Simulation summary

When TiSSe (Cm) is calculated with PET-OMat-S (machine-learned potential), the ΔHf is -1.2 eV atom⁻¹.
When ordered Hg0.5Mg0.5Se (P3m1) (P3m1-type order, 12% pairs of dissimilar atoms) is calculated with MS2 (remark: doubtful: it includes the strain energy of another functional's geometry), the ΔHf is -0.8 eV atom⁻¹.
When PdNiSi (palladium nickel silicide) (P63/mmc) is calculated with PET-OMat-S (machine-learned potential), the ΔHf is -0.5 eV atom⁻¹.
We ran SevenNet-0 (machine-learned potential) on CdMn3Te4 (cadmium manganese telluride) (P-3m1) (remark: not the ground state) and found that its ΔHf is -0.1 eV atom⁻¹.
When RuFeSi4 (ruthenium iron silicide) (R-3m) is calculated with PBE, the ΔHf is -0.3 eV atom⁻¹.
We ran r²SCAN on YPdSn intermetallic (F-43m) and found that its ΔHf is -0.9 eV atom⁻¹.
We ran PBEsol on W6AlSiC4 (P-6m2) and found that its ΔHf is 0.1 eV atom⁻¹.
When HfVN2 (hafnium vanadium nitride) (P-6m2) is calculated with PBE, the ΔHf is -1.2 eV atom⁻¹.